DFT results

DFT-HSE06 predicts that AgTiF$_{5}$ (silver titanium fluoride) (C2/c, #15) has a calculated least direct gap of 3.41 eV and a calculated band gap with spin-orbit coupling of 3.36 eV. DFT-r2SCAN predicts that intermetallic Rh$_{8}$Pt (I4/mmm, #139) has a resistivity times mean free path along worst axis of 4.05 ×10⁻¹⁶ Ω m². r2SCAN+rVV10 predicts that LaBiSe3 (Pnma) has a mean Bader basin volume (La) of 21.6 Å³, a mean Bader basin volume (Bi) of 23.3 Å³ and a mean Bader basin volume (Se) of 30.5 Å³. DFT-HSE06 predicts that Zn$_{3}$FeInO$_{6}$ (zinc iron indium oxide) (R3m, #160) has a calculated least direct gap of 3.06 eV. DFT-r2SCAN gives intermetallic Rh$_{2}$PtSn (P4/mmm, #123) a plasma frequency of 4.76 eV, a rms Fermi velocity of 4.27 ×10⁵ m/s, a resistivity times mean free path of 9.62 ×10⁻¹⁶ Ω m², a lowest plasma frequency of 4.56 eV, a highest plasma frequency of 5.15 eV and a resistivity times mean free path along best axis of 8.51 ×10⁻¹⁶ Ω m². r2SCAN+U shifted to the HSE06 gap gives Bi$_{2}$FeHfO$_{6}$ (bismuth iron hafnium oxide) (P2$_{1}$/c, #14) a refractive index at long wavelengths of 2.40, an electronic permittivity of 5.77, a refractive index at 589 nm of 2.51, a birefringence at long wavelengths of 0.061, a birefringence at 589 nm of 0.066 and a Abbe number of 18. r2SCAN+U predicts that Mn$_{2}$Cm$_{2}$O$_{7}$ (Fd-3m, #227) has a states at Fermi level with spin-orbit coupling of 0.05 per eV per atom. DFT-r2SCAN predicts that intermetallic Sm$_{2}$Pd$_{2}$Pb (P4/mbm, #127) has a wavelength (dip in reflectance) of 530 nm and a reflectance (dip in reflectance) of 46 %. DFT-r2SCAN predicts that MnNb$_{3}$S$_{6}$ (manganese niobium sulfide) (P6$_{3}$22, #182) has a site moments (Mn) of 4.13 μB. DFT-r2SCAN predicts that Hg$_{7}$Ag$_{2}$P$_{8}$Br$_{6}$ (C2/m, #12) has a hole mass (along c) of 0.44 m_e, a hole mass (normal to the bc plane) of 1.4 m_e and a hole mass (along b) of 1.6 m_e. DFT-r2SCAN gives Sc$_{8}$InS$_{4}$ (scandium indium sulfide) (I4/m, #87) a states at the Fermi level of 0.38 per eV per atom. r2SCAN+rVV10 gives AuTlI$_{2}$Br$_{6}$ (P-1, #2) a band centre from the valence band top (filled shells, I 5p) of -1.78 eV, an electrons per atom (filled shells, Br 4p) of 5.2 and a band centre from the valence band top (filled shells, Br 4p) of -2.09 eV.